DFT results

| Formula | Method | Interface energy [J/m²] |
|---|---|---|
| GaAs(001) with a VPt overlayer | DFT (r2SCAN) | 0.98 |
| Y on 4H-SiC(000-1) | DFT (r2SCAN) | 0.15 |
| 4H-SiC(0001) with an Au3Zn overlayer | DFT (r2SCAN) | 1.67 |
| AlGaN2(10-10) with a Pt2Ge overlayer | DFT (r2SCAN) | 1.29 |
| MoIr3 on Ge(111) | DFT (r2SCAN) | 0.96 |
| SiGe(001) with a TaSn2 overlayer | DFT (r2SCAN) | 0.87 |
| IrTe2 on Si(110) | DFT (r2SCAN) | 0.21 |
| InP(110) with a TiSi2 overlayer | DFT (r2SCAN) | 1.30 |
| ZnO(10-10) with a ScAg overlayer | DFT (r2SCAN) | -4.01 |
| SiGe(001) with a Ni3Ga overlayer | DFT (r2SCAN) | 0.36 |
| InGaP2(110) with a RuB2 overlayer | DFT (r2SCAN) | 0.72 |
| ZnO(000-1) with an Ir overlayer | DFT (r2SCAN) | 2.41 |
| Nb3Ir on c-BN(110) | DFT (r2SCAN) | 3.93 |
| Mo3Si on Si(111), with segregated F | DFT (r2SCAN) | -0.11 |
| AlGaAs2(110) with a VRh3 overlayer | DFT (r2SCAN) | 0.31 |
| CdS(0001) with a VB2 overlayer | DFT (r2SCAN) | 0.53 |
| β-Ga2O3(001) with a TiN overlayer | DFT (r2SCAN) | 0.95 |
| Ga2AsSb(001) with a La3In overlayer | DFT (r2SCAN) | -2.11 |
| GaAs(110) with a Hf overlayer | DFT (r2SCAN) | -0.41 |
| H-terminated diamond(111) with an YZn12 overlayer | DFT (r2SCAN) | -0.03 |
| Ge(110) with a TiNi overlayer | DFT (r2SCAN) | 0.42 |
| GdSi2 on Si(001), with segregated As | DFT (r2SCAN) | 0.54 |
| SiGe(110) with a NbPt2 overlayer | DFT (r2SCAN) | -0.01 |
| Ge(111) with a ZrZn2 overlayer | DFT (r2SCAN) | 0.27 |